Simulation summary

[HISS] C (space group Fd3̄m), monovacancy complexed with a substitutional tin impurity, total spin moment of 2 μB in the 0 charge state and 1 μB in the -1 charge state (remark: such values missed their lab check): Eem for electron capture at q = 0 (vertical, if radiative) = 3.42 eV, vertical absorption energy for exciting an electron from the defect at charge -1 to the conduction band = 3.51 eV, vertical luminescence energy for valence-band hole capture, initial defect charge -1 = 2.51 eV, vertical excitation energy from the VBM to the defect level, initial charge state 0 = 2.60 eV
[HISS] zinc-blende ZnS, gold replacing zinc, total spin moment of 1 μB in the 0 charge state and 0 μB in the -1 charge state (remark: such values missed their lab check): Eem for electron capture at q = 0 (vertical, if radiative) = 2.37 eV, vertical absorption energy for exciting an electron from the defect at charge -1 to the conduction band = 3.05 eV, vertical luminescence energy for valence-band hole capture, initial defect charge -1 = 0.88 eV, vertical excitation energy from the VBM to the defect level, initial charge state 0 = 1.55 eV
[DFT-HSE06] sapphire (Al₂O₃), interstitial tungsten atom, total spin moment of 1 μB in the +5 charge state and 0 μB in the +4 charge state (remark: one charge is never the lowest (negative U); the same atoms are lower as another defect; it has rearranged away from the named sites; a lower electronic state was found; an unsure charge correction; such energies were too low in their lab check): Eem for electron capture at q = +5 (vertical, if radiative) = 3.68 eV, vertical absorption energy for exciting an electron from the defect at charge +4 to the conduction band = 7.30 eV, vertical luminescence energy for valence-band hole capture, initial defect charge +4 = 0.82 eV, vertical excitation energy from the VBM to the defect level, initial charge state +5 = 4.43 eV
[DFT-r2SCAN] GaN, gallium vacancy complexed with magnesium replacing gallium, total spin moment of 2 μB in the -2 charge state and 1 μB in the -3 charge state (remark: the pair isn't bound at some charges; such energies were too low in their lab check): Eem for electron capture at q = -2 (vertical, if radiative) = 0.18 eV, vertical absorption energy for exciting an electron from the defect at charge -3 to the conduction band = 1.03 eV, vertical luminescence energy for valence-band hole capture, initial defect charge -3 = 1.33 eV, vertical excitation energy from the VBM to the defect level, initial charge state -2 = 2.19 eV
[DFT-HSE06] low quartz (SiO₂), interstitial fluorine atom complexed with aluminum replacing silicon, total spin moment of 0 μB in the 0 charge state and 1 μB in the -1 charge state (remark: the same atoms are lower as another defect; a lower electronic state was found; such energies were too low in their lab check): Eem for electron capture at q = 0 (vertical, if radiative) = 0.55 eV, vertical excitation energy from the VBM to the defect level, initial charge state 0 = 7.27 eV
[DFT-HSE06] monoclinic HfO₂, oxygen vacancy complexed with nitrogen replacing oxygen, at O sites with 4 Hf neighbors (average 2.20 Å) and 4 Hf neighbors (average 2.20 Å), spin moment 0 μB in the -1 charge state and 1 μB in the -2 charge state, with the -2 charge state in a metastable structure (remark: the pair isn't bound at some charges; the host also self-traps holes; such energies were too low in their lab check): vertical luminescence energy for valence-band hole capture, initial defect charge -2 = 4.88 eV
[DFT-HSE06] baddeleyite (ZrO₂), iron replacing zirconium, total spin moment of 4 μB in the 0 charge state and 5 μB in the -1 charge state (remark: the spin is unsure; such energies were too low in their lab check): Eem for electron capture at q = 0 (vertical, if radiative) = 3.25 eV
[DFT-r2SCAN] ordered Hf₀.₅Zr₀.₅O₂ (space group Pc), interstitial hydrogen atom complexed with aluminum replacing zirconium, M_tot = 1 μ_B at q = -1, M_tot = 0 μ_B at q = -2, metastable state at q = -1 (remark: one charge is never the lowest (negative U); the host also self-traps holes; such energies were too low in their lab check): vertical luminescence energy for valence-band hole capture, initial defect charge -2 = 0.17 eV, vertical excitation energy from the VBM to the defect level, initial charge state -1 = 4.04 eV